First-principles data

isolated S⁰–Y⁰ atom pair, zero of energy at infinitely separated atoms, lowest electronic state obtained
functional: scalar-relativistic Hartree-Fock
remark: not checked against measurements
interaction energy ΔE_int at 1.1 Å: 82.05 eV
interaction energy ΔE_int at 1.2 Å: 54.70 eV
interaction energy ΔE_int at 1.3 Å: 36.54 eV
interaction energy ΔE_int at 1.4 Å: 24.40 eV
interaction energy ΔE_int at 1.5 Å: 15.57 eV
interaction energy ΔE_int at 1.6 Å: 9.199 eV

isolated Ga⁰–Y⁰ atom pair, zero of energy at infinitely separated atoms, lowest electronic state obtained
functional: scalar-relativistic LDA
remark: not checked against measurements
interaction energy ΔE_int at 0.3 Å: 7781.3 eV
interaction energy ΔE_int at 0.35 Å: 5229.9 eV
interaction energy ΔE_int at 0.4 Å: 3642.6 eV
interaction energy ΔE_int at 0.45 Å: 2591.8 eV
interaction energy ΔE_int at 0.5 Å: 1902.2 eV
interaction energy ΔE_int at 0.6 Å: 1057.9 eV

isolated F⁰–Sn⁰ atom pair, zero of energy at infinitely separated atoms, lowest electronic state obtained
functional: scalar-relativistic MP2
remark: not checked against measurements
interaction energy ΔE_int at 1.1 Å: 42.90 eV
interaction energy ΔE_int at 1.2 Å: 23.53 eV
interaction energy ΔE_int at 1.3 Å: 11.48 eV
interaction energy ΔE_int at 1.4 Å: 4.145 eV
interaction energy ΔE_int at 1.5 Å: -0.234 eV
interaction energy ΔE_int at 1.6 Å: -2.774 eV

an isolated pair of neutral S and Ti atoms, lowest electronic state found, relative to the separate atoms
functional: scalar-relativistic Hartree-Fock
remark: not checked against measurements
interaction energy ΔE_int at 1 Å: 75.42 eV
interaction energy ΔE_int at 1.1 Å: 49.62 eV
interaction energy ΔE_int at 1.2 Å: 33.08 eV
interaction energy ΔE_int at 1.3 Å: 22.04 eV
interaction energy ΔE_int at 1.4 Å: 13.98 eV
interaction energy ΔE_int at 1.5 Å: 8.550 eV